formula & symmetry & functional & min. Mo–1NN distance [Å] & maximum first-shell bond length around molybdenum [Å] \\
\hline
MoV3O8 & Cm & r2SCAN & 1.923 & 2.163 \\
ordered W0.5Mo0.5O3 & P2_1/m & rVV10 & 1.691 & 2.131 \\